Computed values

According to PBEsol+U+V (U and V by linear response), sodium ferrite [C2] (element: Fe) has a largest atomic magnetic moment from PBEsol+U+V of 3.61 Bohr magnetons.
According to GGA-PBE, BeTiB [Cmcm] has a V/N of 10 Å^3/atom.